First-principles data

Q: What does rev-vdW-DF2 give for the reaction CH3C(O)2CC(CH2)O* → CH3C(O)O* + CH2C(C)O* on Mo(111) (remark: not checked against measurements)?
A: The reaction energy with each species adsorbed separately is -0.62 eV.

Q: What does r2SCAN+rVV10 give for the reaction N-H* + SiH3Cl → N-SiH3* + HCl on amorphous Si3N4 with 4.3 NH2 and 4.3 NH per nm² (1.16 nm² cell) (remark: not checked against measurements; its edge-sharing tetrahedra may be unusually reactive; one patch of a glass that a learned potential made; the adsorbed by-product has given its proton to another atom; the slab has a lower form)?
A: The energy of the adsorbed products relative to the separated reactants is -0.91 eV and the energy cost of desorbing the volatile by-product is 1.12 eV.

Q: What does rev-vdW-DF2//r2SCAN+rVV10 give for the etch step *RhCl + *Cl → RhCl2(g) (the Rh is an adatom, and takes Cl from the terrace) on Rh(111) with 4.0 Cl/nm² on the terrace (surface unit cell of 0.99 nm²) (remark: not checked against measurements; its electronic state is in doubt; r2SCAN+rVV10's magnetism here may be an artefact)?
A: The E<sub>rxn</sub> to the adsorbed product state is -0.27 eV and the reaction energy to the most stable adsorbed product state found is -0.47 eV.

Task: estimate the rev-vdW-DF2//r2SCAN+rVV10 result for the reaction H* + H* → H2(g) (recombinative desorption) at two top atoms that surface each other across a trough (Ga-H and As-H) on otherwise unpassivated GaAs(110) surface (surface cell area 1.35 nm²) (remark: not checked against measurements).
Answer: ΔE<sub>rxn</sub> (separated products) -0.32 eV, reaction energy ΔE before by-product desorption, products adsorbed -0.38 eV and energy needed to release the adsorbed product into the gas phase 0.06 eV

Task: estimate the r2SCAN+rVV10 result for the reaction Mg(C5H5)2(g) + H* → MgC5H5* + C5H6(g) (exchange with a surface group; the molecule's C atom bonds to the surface group's H atom, and the rest of the molecule stays on the surface) at a surface N adatom on H-covered 2×2 AlN(0001) with adsorbed N adatoms (surface cell area 1.00 nm²) (remark: not checked against measurements).
Answer: energy of the separated products relative to the separated reactants 0.62 eV, energy of reaction from isolated reactants to adsorbed products, before any product desorbs -0.05 eV and energy needed to release the adsorbed product into the gas phase 0.67 eV

Q: What does rev-vdW-DF2//r2SCAN+rVV10 give for the reaction C2H3O2* + H2O → AcOH + OH* at a full inhibitor layer of acetic acid (bound by AcOH → C2H3O2* + ½ H2; 5.6 per nm²) on clean (100) surface of TiN (1.78 nm² surface unit cell) (remark: r2SCAN+rVV10 missed its lab check on layers' densities and losses)?
A: The energy of the adsorbed products relative to the separated reactants is 0.58 eV, the reaction energy between isolated reactants and isolated products is 1.41 eV and the energy cost of desorbing the volatile by-product is 0.83 eV.

Task: estimate the r2SCAN+rVV10 result for the reaction O-H* + CoCp2 → O-Co(C5H5)* + CpH (CoCp2 = bis(cyclopentadienyl)cobalt) on amorphous SiO<sub>2</sub> with 4.1×10¹⁴ OH/cm² (1.45 nm² surface unit cell) (remark: not checked against measurements; one patch of a glass that a learned potential made; other bonds change too; the slab has a lower form).
Answer: energy of the adsorbed products relative to the separated reactants -0.65 eV

Task: estimate the optB88-vdW//r2SCAN+rVV10 result for the reaction Ru(chd)(CO)3 → Ru(chd)(CO)2* + CO (Ru(chd)(CO)3 = tricarbonyl(1,3-cyclohexadiene)ruthenium) on Si(100)-(2×1), with one H on each dimer atom (1.18 nm² cell) (remark: not checked against measurements).
Answer: energy of the adsorbed products relative to the separated reactants 0.18 eV, reaction energy between isolated reactants and isolated products 0.38 eV and energy cost of desorbing the volatile by-product 0.20 eV

Task: estimate the r2SCAN on r2SCAN+rVV10 geometries result for the reaction Ge-S + HF → Ge-F + H-S of one molecule with one Ge-S bond in amorphous GeS<sub>2</sub> network (single typical site: bond length 2.26 Å, Ge under attack with 4 S neighbors, departing S with 2 Ge neighbors and a bond angle of 82°) (remark: the same calculation in r2SCAN+rVV10 missed its lab check on reaction energies; a learned potential made the glass).
Answer: ΔE<sub>rxn</sub> (vs. free molecule + empty glass, negative = favourable) -0.03 eV

Q: What does RPBE//rev-vdW-DF2 give for the surface reaction CO(a) → C(a) + O(a) on the Ir(111) facet (remark: not checked against measurements)?
A: The reaction energy with each species adsorbed separately is 1.66 eV.

Task: estimate the RPBE//rev-vdW-DF2 result for the reaction CoCl* → Co* + Cl* on Co/Si-terminated CoSi(100) precovered with 15.4 Si per nm² (1.17 nm² cell) (remark: this method puts whole depositions too far uphill; the surface itself rearranges; the layer rearranges into a higher form than its reference, and a lower one may exist).
Answer: reaction energy with each species adsorbed separately -1.22 eV

Task: estimate the RPBE//rev-vdW-DF2 result for the reaction Al(CH3CH(CH3)O)(N(CH3)2)2* → Al(N(CH3)2)2* + CH3CH(CH3)O* on Al-terminated Al3Ti(110) (remark: this method puts whole depositions too far uphill).
Answer: reaction energy with each species adsorbed separately -0.31 eV

Q: What does RPBE//rev-vdW-DF2 give for the elementary step SiHCl<sub>2</sub>* → SiHCl* + Cl* on the Ni-terminated (100) surface of δ-Ni<sub>2</sub>Si (axes b < a < c) (remark: not checked against measurements)?
A: The reaction energy with each species adsorbed separately is -0.05 eV.

Task: estimate the HSE06-D3(BJ)//r2SCAN+rVV10 result for the etch step *Hf + *OH + HI(g) → *Hf-I + H2O(g) (HI turning OH into H2O) on hydroxylated monoclinic HfO<sub>2</sub>(-111) with terminal OH, bridging OH and H<sub>2</sub>O densities of 2.3, 2.3 and 2.3 nm⁻², respectively (surface unit cell of 1.31 nm²) (remark: not checked against measurements).
Answer: ΔE (separated reactants → separated products) -0.79 eV, energy of reaction from the isolated reactants to the adsorbed products, without desorption -1.86 eV and energy of the desorbed gaseous product relative to its adsorbed state 1.07 eV

Q: What does RPBE//rev-vdW-DF2 give for AlHF<sub>2</sub>* → AlHF* + F* on Al/Rh-terminated RhAl(110) (remark: this method puts whole depositions too far uphill; a bond is so stretched that an adsorbate may be little more than its pieces)?
A: The reaction energy with each species adsorbed separately is 0.73 eV.

Task: estimate the r2SCAN+rVV10//rev-vdW-DF2 result for the loss of one H atom from adsorbed CHNH<sub>2</sub> to the Pt(111) surface, leaving CHNH* and H* (remark: not checked against measurements).
Answer: reaction energy with each species adsorbed separately 0.15 eV

Q: What does optB88-vdW//r2SCAN+rVV10 give for the reaction MoO2Cl2 → MoO2Cl* + Cl* on wurtzite-type CoO(0001) surface with a bridging OH coverage of 5.7 nm⁻² (model of the native oxide of Co) (1.40 nm² surface unit cell) (remark: not checked against measurements; other bonds change too; this method nearly closes the oxide's gap)?
A: The energy of the adsorbed products relative to the separated reactants is -2.93 eV.

Q: What does RPBE//r2SCAN+rVV10 give for the reaction GeH4(g) → GeH3* + H* (dissociative adsorption; GeH3 goes to the Si atom and H to the Ge atom) at two bonded surface atoms (bare Si and bare Ge) on otherwise H-covered Si(110) (1.25 nm² cell) (remark: not checked against measurements; one fragment hasn't reached its own site; other bonds change too)?
A: The product energy referenced to the separated reactants is -0.10 eV.

Task: estimate the r2SCAN+rVV10//rev-vdW-DF2 result for H* + TaF<sub>2</sub>* → HF* + TaF* on Si-terminated TaSi<sub>2</sub>(10-12) (remark: this method puts whole depositions too far uphill).
Answer: reaction energy with each species adsorbed separately 1.38 eV

Q: What does optB88-vdW//r2SCAN+rVV10 give for the reaction Ru(tmm)(CO)3 → Ru(tmm)(CO)2* + CO (Ru(tmm)(CO)3 = tricarbonyl(trimethylenemethane)ruthenium) on Cu<sub>2</sub>O(100) with 5.6 bridging OH/nm² (model of native copper oxide) (1.43 nm² surface unit cell) (remark: not checked against measurements)?
A: The energy of the adsorbed products relative to the separated reactants is 0.15 eV, the reaction energy between isolated reactants and isolated products is 0.50 eV and the energy cost of desorbing the volatile by-product is 0.36 eV.

Q: What does RPBE//rev-vdW-DF2 give for CH<sub>3</sub>CH<sub>2</sub>CH<sub>2</sub>* dissociation into CH<sub>3</sub>CH<sub>2</sub>CH* + H* on ScSi(010) (Sc/Si termination, c < a < b setting) (remark: not checked against measurements; the program warned about an electronic state)?
A: The reaction energy with each species adsorbed separately is 1.02 eV.

Task: estimate the optB88-vdW//r2SCAN+rVV10 result for the reaction HfCp2Me2 → Hf(C5H5)2Me* + Me* (HfCp2Me2 = bis(cyclopentadienyl)dimethylhafnium) at a full inhibitor layer of butanal (bound by butanal → C4H7O* + ½ H2; 4.0 per nm²) on W(110) (clean surface) (1.48 nm² surface unit cell) (remark: not checked against measurements; a product has no bond to the surface, and might desorb; other bonds change too; the inhibitors move aside, over an unknown barrier).
Answer: energy of the adsorbed products relative to the separated reactants -1.68 eV

Q: What does r2SCAN+rVV10//rev-vdW-DF2 give for Al–Cl bond cleavage in adsorbed Al(CH<sub>3</sub>CH(CH<sub>2</sub>)CH<sub>3</sub>)Cl to give adsorbed Al(CH<sub>3</sub>CH(CH<sub>2</sub>)CH<sub>3</sub>) and Cl on Al/Co-terminated CoAl(110) (remark: this method puts whole depositions too far uphill; the slab's lower magnetic state isn't used)?
A: The reaction energy with each species adsorbed separately is -0.28 eV.

Q: What does RPBE//rev-vdW-DF2 give for SiBr<sub>3</sub>I* → SiBr<sub>2</sub>I* + Br* on the Si-terminated (10-11) surface of hexagonal MoSi<sub>2</sub> (remark: not checked against measurements; the surface itself rearranges)?
A: The reaction energy with each species adsorbed separately is -0.61 eV.

Task: estimate the rev-vdW-DF2//r2SCAN+rVV10 result for the reaction Mo(CO)6 → Mo(CO)5* + CO at a full inhibitor layer of hexanethiol (bound by HexSH + OH* → C6H13S* + H2O; 4.5 per nm²), less one molecule per cell, on amorphous Al2O3 with 7.2 OH per nm² (1.11 nm² cell) (remark: not checked against measurements; one patch of a glass that a learned potential made; the slab has a lower form).
Answer: reaction energy between isolated reactants and isolated products 1.25 eV

Q: What does RPBE//r2SCAN+rVV10 give for the reaction 2 Sb (top layer) → Sb2(g) + a dimer vacancy (desorption of a group V dimer) at the two atoms of one dimer (bare Sb and bare Sb) on bare silicon (001) wafer surface, 2×1 reconstructed (surface cell area 2.36 nm²) (remark: not checked against measurements; its electronic state is in doubt)?
A: The ΔE<sub>rxn</sub> (separated products) is 4.42 eV.

Task: estimate the RPBE//rev-vdW-DF2 result for the reaction HCHO* → HCO* + H* on Cu(111) (remark: not checked against measurements).
Answer: reaction energy with each species adsorbed separately 0.20 eV

Q: What does HSE06-D3(BJ)//r2SCAN+rVV10 give for the reaction H* + H* → H2(g) (recombinative desorption) at neighbouring atoms of two dimers in one row (Ge-H and Ge-H) on Ge(001)-(2×1)-H surface (surface cell area 2.56 nm²) (remark: not checked against measurements)?
A: The ΔE<sub>rxn</sub> (separated products) is 1.67 eV, the reaction energy ΔE before by-product desorption, products adsorbed is 1.63 eV and the energy needed to release the adsorbed product into the gas phase is 0.04 eV.

Q: What does RPBE//r2SCAN+rVV10 give for the reaction O-H* + O-MoO2Cl* → (O)2MoO2* + HCl (later ligand exchange; following O-H* + MoO2Cl2 → O-MoO2Cl* + HCl; the grafted Mo is bonded to one O and one OH of the surface) on a-InGaZnO<sub>4</sub> surface, OH coverage 6.9 nm⁻² (surface cell area 1.16 nm²) (remark: not checked against measurements; one patch of a glass that a learned potential made)?
A: The ΔE<sub>rxn</sub> (separated products) is 0.19 eV, the reaction energy ΔE before by-product desorption, products adsorbed is 0.23 eV and the energy needed to release the adsorbed product into the gas phase is -0.04 eV.

Task: estimate the rev-vdW-DF2 result for the decomposition of Al(CH<sub>3</sub>CH(CH<sub>2</sub>)CH<sub>3</sub>)2Br* to Al(CH<sub>3</sub>CH(CH<sub>2</sub>)CH<sub>3</sub>)Br* and CH<sub>3</sub>CH(CH<sub>2</sub>)CH<sub>3</sub>* on the Al/Sc-terminated (111) surface of Al<sub>3</sub>Sc (remark: this method puts whole depositions too far uphill).
Answer: reaction energy with each species adsorbed separately -0.05 eV

Task: estimate the rev-vdW-DF2 result for the reaction cyclo[CH2CH2CH2CHCH2CH2CHCH]* → cod* + H* on Al/Ir-terminated IrAl(110) (cod: 1,5-cyclooctadiene) (remark: not checked against measurements).
Answer: reaction energy with each species adsorbed separately -0.58 eV

Q: What does r2SCAN+rVV10//rev-vdW-DF2 give for the formation of 2 NH2* from N2H4* on Ru(0001) with acac preadsorbed at an areal density of 1.9 nm⁻² (1.59 nm² cell, acac: acetylacetonate) (remark: not checked against measurements)?
A: The reaction energy with each species adsorbed separately is -1.11 eV.